Calculated properties

According to r²SCAN+rVV10, the (100) surface plane of TlCd$_{3}$O(OH)$_{4}$F$_{3}$ (#4) (remark: about 1.0 eV less on a face of like energy) has a VBM depth below vacuum (semi-local functional) of 7.27 eV and an E$_{vac}$ − E$_{CBM}$ (semilocal DFT) of 5.62 eV.

According to r²SCAN+rVV10, Cs2HgSnSe4 (C2/c) has a volume of 35.5 Å³ per atom.